Computed values

DyCu2Ga2 (I4/mmm) | PBEsol (remark: doubtful: the run may have ended in a false, metastable or unconverged electronic or spin state) | density of states within about 0.2 eV of the Fermi energy: 2.048 states/eV per atom | spin polarisation near the Fermi level: -75.91 %
Ta8Co (I4/mmm) | HSE06 | density of states within about 0.2 eV of the Fermi energy: 0.694 states/eV per atom
TiTeSe2 (Pm) | mBEEF (remark: doubtful: the average over energy may be far from the value at the Fermi level itself, and can even change the other way) | density of states within about 0.2 eV of the Fermi energy: 0.155 states/eV per atom
Au5Zn3 (P4/mmm) | r2SCAN | density of states within about 0.2 eV of the Fermi energy: 0.227 states/eV per atom